Computed values

At the DFT-PBEsol level, a neutral missing Ba atom (v_Ba) (site 2 of 2) in Ba₂AuSi (space group R3m, No. 160) (cell size N_atoms = 28) shows a near-Fermi-level density of states (DOS, window half-width ≈ 0.4 eV) of 0.731 states/eV per atom. According to r²SCAN+SOC, Ta₃W₅C₃N₅ (space group Pm, No. 6) has a near-Fermi-level density of states (DOS, window half-width ≈ 0.4 eV) of 0.407 states/eV per atom. According to DFT-r2SCAN, a substitutional Se impurity at the Ir site (Se_Ir) in rutile-type IrO₂ (6.25% Se-doped) has a near-Fermi-level density of states (DOS, window half-width ≈ 0.4 eV) of 0.468 states/eV per atom. According to r²SCAN+rVV10, a neutral missing Si atom (v_Si) in Fe₆CoSi (space group P4/mmm, No. 123) (cell size N_atoms = 32) has a near-Fermi-level density of states (DOS, window half-width ≈ 0.4 eV) of 0.492 states/eV per atom, a spin polarization P close to the Fermi level of -29.72 %, a total magnetic moment per cell of 69.33 μ_B and a maximum local spin moment of 2.931 μ_B. At the DFT-r2SCAN level, Hf2VMo3Si3 (space group Amm2) shows a near-Fermi-level density of states (DOS, window half-width ≈ 0.4 eV) of 0.771 states/eV per atom and an excess enthalpy over a mechanical mixture of P6̄2m HfMoSi and P6̄2m VMoSi of 26.25 meV/atom. Experiment gives Co2MnGa (Fm-3m) an ordered moment of 3 μB (L21, for Mn). According to WC, Heusler Co2MnGa (space group Fm-3m) has a near-Fermi-level density of states (DOS, window half-width ≈ 0.4 eV) of 0.681 states/eV per atom, a spin polarization P close to the Fermi level of 61.93 % and a maximum local spin moment of 2.590 μ_B. At the r²SCAN+rVV10 level, a neutral C interstitial defect (Cᵢ) in CoPt₆Sn (space group P4/mmm, No. 123) (cell size N_atoms = 32) shows a near-Fermi-level density of states (DOS, window half-width ≈ 0.4 eV) of 0.657 states/eV per atom, a spin polarization P close to the Fermi level of 7.61 % and a maximum local spin moment of 2.447 μ_B. At the r²SCAN+SOC level, a neutral missing Ag atom (v_Ag) in Ag₂TcI₆ (space group R3̄, No. 148) (cell size N_atoms = 36) shows a near-Fermi-level density of states (DOS, window half-width ≈ 0.4 eV) of 0.849 states/eV per atom. According to DFT-HSE06, a neutral Ni-on-Sb antisite defect (Ni_Sb) (5-fold site) in La₂Pd₄NiSb₃ (space group P4̄m2, No. 115) (cell size N_atoms = 30) has a near-Fermi-level density of states (DOS, window half-width ≈ 0.4 eV) of 0.499 states/eV per atom. According to DFT-PBEsol, ZrSn3S4Se4 (space group C2/m) has a near-Fermi-level density of states (DOS, window half-width ≈ 0.4 eV) of 0.196 states/eV per atom. At the rev-vdW-DF2 level, a substitutional K impurity at the Ba site (K_Ba) in Ba₂AuAg₃Sn₄ (space group C222, No. 21) (1 of 6 replaced) shows a near-Fermi-level density of states (DOS, window half-width ≈ 0.4 eV) of 0.466 states/eV per atom. According to rev-vdW-DF2, a neutral Hf vacancy (site 2 of 3) in Hf3Nb4C2N5 (space group Cm) (42-atom cell) has a near-Fermi-level density of states (DOS, window half-width ≈ 0.4 eV) of 0.311 states/eV per atom.